At the HSE06 on r²SCAN geometries level, a Zn atom (bonded to 4 O at 1.90 to 2.01 Å) in gallium zinc oxide (amorphous, 5 Ga per 1 Zn) (sample 3, generated by quenching, no defect introduced) (remark: such values missed their lab check; a learned potential made the glass) shows a ⁶⁷Zn quadrupole coupling constant (C_Q) of 24.3 MHz.